Calculated properties

DFT-PBE gives α′-Ag3In [Pm-3m] (remark: without LO-TO splitting) a highest-frequency Γ mode without LO–TO splitting of 140 cm-1.